First-principles data

r²SCAN predicts that Cu2ZnSiSeS3 in Pc (temperature: 300) has a κ_L along c at 300 K (r2SCAN-BTE) of 5.99 W/mK.